Computed values

- 4H-SiC (#186), fluorine at the carbon position, 4H, hex. C site, net charge +3, excl. free-carrier scattering, orientation avg.: r2SCAN + T-matrix and Boltzmann transport (remark: this method missed its lab check on dopants that give free carriers; the defect's scattering is probably a little low; rough, as a distortion around the defect is nearly unstable) κ_L at 300 K with 1 × 10¹⁷ defects/cm³ 426 W m-1 K-1, lattice component of the thermal conductivity at 300 K with 1 × 10¹⁸ defects per cm³ 405 W m-1 K-1, lattice thermal conductivity κ_l (300 K, 1e19 defects/cm³) 329 W m-1 K-1, κ_latt(300 K) at a defect concentration of 1×10²⁰ cm⁻³ 180 W m-1 K-1